Simulation summary

We ran DFT-PBEsol on rock-salt ScN (Fm-3m) and found that its Poisson's ratio from the Hill-averaged bulk and shear moduli is 0.190, its polycrystalline longitudinal sound velocity is 9.970 km/s, its transverse elastic wave velocity in the polycrystal is 6.166 km/s and its ΘD (elastic) is 906.7 K. In experiments on ScN (Fm-3m), the Debye temperature is 721 K.